Calculated properties

crystal & space group & method & remark & E$_{form}$ [eV per atom] \\
\hline
Sn$_2$Te$_5$V$_2$ & P-3m1 & rVV10 & - & -0.1 \\
C$_3$Ge$_3$Pb$_4$Sn$_2$ & P3m1 & LDA & doubtful: it includes the strain energy of another functional's geometry & 0.9 \\
RuNb2N3 & P-3m1 & MACE-MPA-0 (machine-learned potential) & - & -0.4 \\
Sn2Cd4Se3Te3 & Cm & PBE & - & -0.4 \\
LaYGa2O6 & I-42m & PBEsol & - & -2.8 \\
H2TaNbO6 & R-3 & PBE & - & -1.9 \\
CaO$_6$PbTi$_2$ & P4/mmm & revTPSS & doubtful: it includes the strain energy of another functional's geometry & -2.7 \\
Pb2Zn2S3Se & P3m1 & WC & doubtful: it includes the strain energy of another functional's geometry & -0.5 \\
TaZr & Cmmm & PBEsol & - & 0.1 \\
HfO$_6$Pb$_2$Sn & Pmm2 & r2SCAN & - & -2.2 \\
Cl$_6$CuInKRb & F-43m & PET-OMat-S (machine-learned potential) & - & -1.5 \\
Pb2TiSnO6 & I4mm & revPBE & doubtful: it includes the strain energy of another functional's geometry & -1.6 \\
MgZn3O4 & P3m1 & PBEsol & - & -1.8 \\
Ge$_2$SSe & C2/m & PBE & doubtful: it includes the strain energy of another functional's geometry & -0.2 \\
GaInP$_2$ & Cm & PET-MAD-S 1.6 (machine-learned potential) & - & -0.4 \\
CdSiTi$_2$ & Imma & PBE+rVV10L & doubtful: it includes the strain energy of another functional's geometry & -0.3 \\
Bi4S3Te3 & C2/m & LDA & doubtful: it includes the strain energy of another functional's geometry & -0.3 \\
BiCs$_4$H$_{12}$Ta & P-3m1 & PBEsol & - & 0.1 \\
Au$_2$In$_2$SbSn & Pmm2 & PW91 & doubtful: it includes the strain energy of another functional's geometry & -0.1 \\
TaSiC2 & P63mc & SevenNet-0 (machine-learned potential) & doubtful: it relaxed to a cell whose proportions differ from the given one's by over 8% & -0.2 \\
O$_5$TiW & Amm2 & PW91 & doubtful: it includes the strain energy of another functional's geometry & -2.5 \\
YSc2In2N5 & I4mm & revTPSS & doubtful: it includes the strain energy of another functional's geometry & -1.0 \\
CrO$_{12}$W$_3$ & Pmm2 & WC & doubtful: it includes the strain energy of another functional's geometry & -2.0 \\
Bi$_3$Eu$_2$Nd$_3$ & P6$_3$/mcm & PBE+U & - & -0.8 \\